Calculated properties

* Zr₂BiSb in P6₃/mmc: r2SCAN+rVV10 distance between the nearest zirconium and antimony atoms 2.86 Å, distance between the nearest zirconium and bismuth atoms 3.04 Å
* La₂Pd₄Sn₃ in Cmce: DFT (r2SCAN) energy width ΔE of the hyperbolic window 0.00 eV, absorptive part ε2 of the interband dielectric function averaged from 800 to 2500 nm 39
* SrBi₂Mo₄O₁₆ in C2/c: DFT (r2SCAN) calculated band gap Eg 3.16 eV
* SrAg3F12 in R-3c: hybrid DFT (HSE06) calculated band gap Eg 0.00 eV